{"formula": "Cu2Cr3AsS8", "sg": "R-3m", "xc": "DFT-LDA", "N(E) within ~0.4 eV of EF [states/eV per atom]": 0.407, "spin polarization near the Fermi level [%]": 57.80, "maximum local spin moment [μB]": 2.917}